Crystal & Symmetry & System & Method & Remark & Result \\
\hline
Ga-Zn-O in the amorphous phase (Ga:Zn at. ratio 2:1) & - & O atom (neighbours Ga at 1.81 Å (which has 4 O), Zn at 1.90 Å (4 O), Zn at 1.90 Å (4 O); 3.13 Å from the defect) at an O vacancy (charge +2; the missing O was bonded to 2 Ga and 2 Zn; nearest metals Ga at 2.1 Å, Zn at 2.2 Å, Ga at 2.4 Å, Ga at 3.5 Å and Zn at 3.5 Å), broadened by 1 eV, energy scale aligned to the experimental peak of ZnO & r2SCAN with a full core hole & not checked against measurements; a learned potential made the glass; includes a lasting rearrangement of the glass & cross-section at the top of the only O K-edge NEXAFS peak 1.30 Mb \\
amorphous In-Ga-Zn-O (In:Ga:Zn = 5:1:3) & - & O atom (bonded to 3 In; 3.08 Å from the defect) at an O vacancy holding two H (charge +2; as one H on metal and a hydroxyl; the missing O was bonded to 2 In and 2 Zn; nearest metals In at 1.9 Å, Zn at 2.1 Å, Zn at 2.2 Å, In at 2.6 Å and Zn at 3.7 Å) & HSE06 on r2SCAN geometries & such values missed their lab check; a learned potential made the glass & ¹⁷O C_Q 5.40 MHz \\
tungstenite (WS₂) & P6₃/mmc, hexagonal & Ta_W–V_W, 2H polytype, experimental lattice constants, charge state -1 & r²SCAN & such values missed their lab check, which had only other elements & initial-state S 2p core-level binding energy shift relative to the pristine crystal, averaged over 2 atoms at 3.7 Å from the defect center (higher value of 2 inequivalent site types at that distance) -0.66 eV; W 4f BE(defective) − BE(pristine), initial state only, 2-atom mean for the lower-valued of 2 kinds of site at 4.2 Å from the defect centre -0.42 eV; initial-state W 4f core-level binding energy shift relative to the pristine crystal, averaged over 2 atoms at 4.2 Å from the defect center (higher value of 2 inequivalent site types at that distance) -0.10 eV; W 4f initial-state CLS (binding-energy scale, perfect-crystal reference) of one atom at a distance of 4.7 Å from the defect centre -0.11 eV \\
amorphous In-Ga oxide (In:Ga = 1:5) & - & Ga atom (bonded to 4 O; 3.34 Å from the defect) at an O vacancy (charge +2; the missing O was bonded to 1 In and 2 Ga; nearest metals Ga at 2.2 Å, In at 2.3 Å, Ga at 2.7 Å, Ga at 2.9 Å and Ga at 3.3 Å) & r²SCAN & not checked against measurements; a learned potential made the glass; without the cell's charged background, about 0.2 eV higher per unit of positive charge; with the core hole its sign may differ & Ga 1s BE shift (initial state only) vs. mean Ga BE of the defect-free film 0.30 eV; initial-state Ga 1s core-level shift (CLS) from the same atom's binding energy in the pristine structure 0.16 eV \\